Calculated properties

At the HSE level, a neutral vacancy on the Ge sublattice (4-fold site) in NiNbGe₂ (space group P4/nmm) (calculated in a cell of 32 atoms) (remark: doubtful) shows a net spin moment of the cell of 4.03 μB.
At the r²SCAN level, P on the Se site in Rb₂Cd₂OSe₂ (space group C2/m) (1 out of 8) shows a net spin moment of the cell of 1 μB and a largest spin moment on one atom of 0.434 μB.
According to PBEsol+SOC, P on the Cu site in 3R-copper aluminum dioxide (1 out of 13) has a net spin moment of the cell of 1.996 μB, a largest spin moment on one atom of 0.367 μB and a largest orbital moment on one atom, in size of 0.006 μB.
According to GGA-PBEsol, Re on the Si site in wurtzite-stannite MgCu₂SiSe₄ (1 out of 4) has a net spin moment of the cell of 1 μB and a largest spin moment on one atom of 0.497 μB.
According to r2SCAN+D3(BJ)-ATM, O substituting for N (site 3 of 8) in Sc3InAl4N8 (space group Pm) (4.17% O) has a net spin moment of the cell of 1 μB and a largest spin moment on one atom of 0.110 μB.
At the TPSS level, N on the O site (3-fold site) in M'-yttrium orthotantalate (space group P2/c) (12.5% N doping) shows a net spin moment of the cell of 1 μB and a largest spin moment on one atom of 0.516 μB.
At the HSEsol level, B substituting for Be in BeZn3Te4 (space group P3m1) (1 in 4) (remark: doubtful) shows a net spin moment of the cell of 0.500 μB and a largest spin moment on one atom of 0.119 μB.
At the r2SCAN+rVV10 level, Mn on the Fe site (4-fold site) in CuFe₄NiO₈ (space group C2/m) (12.5% Mn doping) (remark: doubtful) shows a net spin moment of the cell of 41 μB and a largest spin moment on one atom of 4.072 μB.
At the HSE level, C on the O site in infinite-layer LaNiO₂ (1 out of 16) shows a net spin moment of the cell of 2.074 μB and a largest spin moment on one atom of 0.995 μB.
According to r²SCAN, Cr on the Si site in chalcopyrite magnesium silicon arsenide (space group I-42d) (1 out of 16) has a net spin moment of the cell of 2 μB and a largest spin moment on one atom of 2.497 μB.
According to r²SCAN, a neutral vacancy on the B sublattice in BaAlBO₃F₂ (space group P6₃/m) (calculated in a cell of 48 atoms) has a net spin moment of the cell of 3 μB and a largest spin moment on one atom of 0.853 μB.
According to r²SCAN, a neutral Co-on-Zn antisite defect in CoPd₆Zn (space group P4/mmm) (calculated in a cell of 32 atoms) has a net spin moment of the cell of 16.54 μB and a largest spin moment on one atom of 2.312 μB.
At the r²SCAN level, As on the Te site (site 1 of 2) in CdZn₃S₂Te₂ (space group P3m1) (1 out of 8) (remark: doubtful: the moment doesn't fit the electron count, so bands are partly filled on this k-mesh) shows a net spin moment of the cell of 0.556 μB and a largest spin moment on one atom of 0.094 μB.
At the LDA+U level, a neutral Cr-on-Zn antisite in Zn2CrAl3O8 (space group R-3m) (28-atom cell) shows a net spin moment of the cell of 10 μB and a largest spin moment on one atom of 3.748 μB.
At the r2SCAN+D3(BJ) level, Ru on the Nb site (site 1 of 2) in beta-bismuth orthoniobate (1 out of 4) shows a net spin moment of the cell of 3 μB and a largest spin moment on one atom of 1.596 μB.
According to LDA, a neutral vacancy on the Al sublattice (site 2 of 2) in Ga₃Al₄As₇ (space group Imm2) (calculated in a cell of 28 atoms) (remark: doubtful) has a net spin moment of the cell of 0.338 μB and a largest spin moment on one atom of 0.038 μB.
At the LDA level, a neutral K self-interstitial in KNa₂SbCl₆ (space group R3) (calculated in a cell of 30 atoms) shows a net spin moment of the cell of 1 μB and a largest spin moment on one atom of 0.316 μB.
At the r²SCAN level, a neutral vacancy on the N sublattice (next to 1 Al and 3 Ga) in AlGaN₂ (space group P3m1) (calculated in a cell of 32 atoms) (remark: doubtful) shows a net spin moment of the cell of 0.122 μB and a largest spin moment on one atom of 0.018 μB.
According to GGA-PBEsol, a neutral F self-interstitial in PdZnF₄ (space group I-4) (calculated in a cell of 24 atoms) has a net spin moment of the cell of 1 μB and a largest spin moment on one atom of 0.277 μB.
At the PBEsol+SOC level, W on the Sn site in kesterite-type copper zinc tin selenide (1 out of 5) (remark: doubtful: the moment doesn't fit the electron count, so bands are partly filled on this k-mesh) shows a net spin moment of the cell of 1.888 μB, a largest spin moment on one atom of 1.165 μB and a largest orbital moment on one atom, in size of 0.166 μB.
According to BLYP, Fe on the W site in scheelite-type calcium wolframate (25% Fe doping) has a net spin moment of the cell of 2 μB and a largest spin moment on one atom of 1.291 μB.
According to PBEsol+U, a neutral V vacancy in VNbO4 (space group C2/c) (24-atom cell) has a net spin moment of the cell of 3 μB and a largest spin moment on one atom of 1.013 μB.
According to LDA, Rb substituting for Sr (6-fold site) in Sr3V2O8 (space group R-3m) (1 in 12) (remark: doubtful: the moment doesn't fit the electron count, so bands are partly filled on this k-mesh) has a net spin moment of the cell of 0.766 μB and a largest spin moment on one atom of 0.044 μB.
At the LDA level, Bi on the Mn site in MnCl₂Br₂ (space group P-1) (1 out of 6) shows a net spin moment of the cell of 14.01 μB and a largest spin moment on one atom of 2.733 μB.